DFT results

Pd₃In in Pm3̄m, substitutional Be impurity at the In site (BeIn), sublattice concentration 1/8 / optPBE-vdW / energy of substitution 1.4 eV
Na₂B₂Se₇ in P1̄, substitutional K impurity at the Na site (KNa), sublattice concentration 1/8 / MACE-MPA-0 (machine-learned potential) / energy of substitution -0.6 eV
Ca₂PtO₄ in Pbam, substitutional F impurity at the O site (FO) (next to 2 Pt), sublattice concentration 1/16 / HSE06 / energy of substitution -0.7 eV
ordered CsNa₀.₅Li₁.₅As in Pm, substitutional Sr impurity at the Na site (SrNa), sublattice concentration 1/4 / HSE06 / energy of substitution 0.2 eV
A15 Nb3Bi, aluminum-for-bismuth substitution, 1 in 8 / PBEsol / energy of substitution -0.5 eV
CoSn₂ in I4/mcm, substitutional Zr impurity at the Co site (ZrCo), sublattice concentration 1/8 / HSE06 / energy of substitution -0.5 eV
NbVP in P31m, substitutional Mo impurity at the vanadium site (Mo_V), sublattice concentration 1/9 / AM05 (remark: doubtful: it includes the strain energy of another functional's geometry) / energy of substitution 0.5 eV
delafossite AgInO₂, substitutional W impurity at the Ag site (WAg), sublattice concentration 1/7 / WC (remark: doubtful: it includes the strain energy of another functional's geometry) / energy of substitution 2.0 eV
TaNb₂MoS₈ in P6̄m2, substitutional Sb impurity at the Ta site (SbTa), sublattice concentration 1/4 / HSE06+D3(BJ) (remark: doubtful: it includes the strain energy of another functional's geometry) / energy of substitution 5.4 eV
K₂Li₂RhO₄ in C2/m, substitutional F impurity at the O site (FO) (3-fold site), sublattice concentration 1/16 / HSE06 (remark: doubtful: it includes the strain energy of another functional's geometry) / energy of substitution -1.9 eV
In₇As₄Sb₃ in R3, substitutional P impurity at the As site (PAs) (site 2 of 2), sublattice concentration 1/8 / HSE06 / energy of substitution 0.1 eV
Fe₃ZnSb₈ in P2/m, substitutional Sn impurity at the Sb site (SnSb) (site 2 of 4), sublattice concentration 1/16 / PET-OMat-S (machine-learned potential) / energy of substitution 0.3 eV
C14 TaCo₂, substitutional Zr impurity at the Co site (ZrCo) (site 1 of 2), sublattice concentration 1/24 / r2SCAN+rVV10 / energy of substitution 1.1 eV
LuIr₃B₂ in P6/mmm, substitutional Sr impurity at the Lu site (SrLu), sublattice concentration 1/6 / r2SCAN+SOC / energy of substitution 1.4 eV
rhombohedral Ir₃Te₈, substitutional Se impurity at the Te site (SeTe) (4-fold site), sublattice concentration 1/32 / vdW-DF2 (remark: doubtful: it includes the strain energy of another functional's geometry) / energy of substitution 0.1 eV
SiS₂ in P2₁/c, substitutional Bi impurity at the Si site (BiSi), sublattice concentration 1/12 / PBEsol+D3(BJ) (remark: doubtful: it includes the strain energy of another functional's geometry) / energy of substitution 2.8 eV
ScZn3InO6 in R3m, Au substituting for Zn (site 3 of 3), 1 in 9 / SevenNet-l3i5 (machine-learned potential) / energy of substitution 4.0 eV
Y₂ScZn in P4mm, substitutional Zr impurity at the Y site (ZrY) (next to 1 Sc, 8 Y and 4 Zn), sublattice concentration 1/16 / SevenNet-l3i5 (machine-learned potential) / energy of substitution 0.5 eV
TiNiCuZn in F4̄3m, substitutional Pt impurity at the Cu site (PtCu), sublattice concentration 1/8 / PBEsol / energy of substitution -1.4 eV
ordered Zn₀.₂₅Cd₀.₇₅Se in P4̄3m, substitutional Hg impurity at the Zn site (HgZn), sublattice concentration 1/4 / PBEsol / energy of substitution 0.9 eV
TaMo3Se7Te in P1, Sb substituting for Se (site 1 of 7), 1 in 14 / r2SCAN+D3(BJ)-ATM+SOC (remark: doubtful: it includes the strain energy of another functional's geometry) / energy of substitution 2.0 eV
bct In, substitutional Li dopant (LiIn), sublattice concentration 1/32 / r2SCAN / energy of substitution -0.6 eV
B2 RuAl, substitutional Au impurity at the Al site (AuAl), sublattice concentration 1/16 / TM / energy of substitution 2.7 eV
Ta5NbC3 in P3m1, Mo substituting for Ta (site 4 of 5), 1 in 20 / HSE06 / energy of substitution 1.1 eV